DFT results

formula	symmetry	functional	result
AgHgSBr	P3_1, trigonal	r²SCAN+rVV10	magnetic moment 0.00 μB/atom
KSrAs	P63/mmc	optB86b-vdW	atomic volume 29.3 Å³/atom
Li2MgCl4	I-4, tetragonal	DFT-PBE	calculated direct gap Eg^dir 5.43 eV
CaCrAs	Pnma, orthorhombic	DFT-r2SCAN	atomic volume 20.8 Å³/atom
EuAu6Si3	Cmmm	DFT-r2SCAN	calculated electronic band gap 0.00 eV
TaFeB4	Cmmm, orthorhombic	DFT-r2SCAN	heat of formation -0.34 eV/atom
Be3CoO4	I-42m	r²SCAN+U	largest atomic magnetic moment 2.42 μ_B; saturation magnetisation μ_0M_s 0.00 T; energy of the lowest non-ferromagnetic order relative to the ferromagnetic state -4 meV per magnetic atom
Cs2InSbCl6	Fm-3m, cubic	HSEsol	heat of formation -1.43 eV/atom
SrCdSi	P6_3/mmc, hexagonal	DFT-r2SCAN	magnetic moment 0.00 μB/atom
LaB3O6	P2_1, monoclinic	DFT-PBE	heat of formation -2.73 eV/atom
CeBr3	P6_3/m, hexagonal	r²SCAN+U	atomic volume 31.3 Å³/atom
CrV(BO3)2	R-3, rhombohedral	DFT-HSE06	largest atomic magnetic moment 2.51 μ_B; saturation magnetisation μ_0M_s 0.66 T; energy of the lowest non-ferromagnetic order relative to the ferromagnetic state 4 meV per magnetic atom
VCoAs	Pnma, orthorhombic	DFT-r2SCAN	largest atomic magnetic moment 1.70 μ_B; saturation magnetisation μ_0M_s 0.00 T
LuTaO4	Pnna	r²SCAN, harmonic	lowest zone-center optical phonon frequency from r2SCAN (imaginary modes shown as negative) 72 cm⁻¹; highest zone-centre mode frequency from r²SCAN, neglecting LO–TO splitting 830 cm⁻¹; ω_min at cell-doubling q-points (r2SCAN, negative if imaginary) 42 cm⁻¹; most negative vibrational frequency with the r2SCAN meta-GGA (0 if all frequencies are real) 0 cm⁻¹; highest phonon frequency calculated with r2SCAN 850 cm⁻¹; average phonon frequency ⟨ω⟩ calculated with r2SCAN 363 cm⁻¹
elpasolite Rb2NaBiF6	-	DFT-r2SCAN	D_calc 4.73 g/cm³; ΔE vs. competing phases 16 meV atom⁻¹; cohesive energy (E_coh) 3.85 eV/atom
Mn2Co5Sb	I4_1/amd, tetragonal	DFT-r2SCAN	magnetic moment 1.96 μB/atom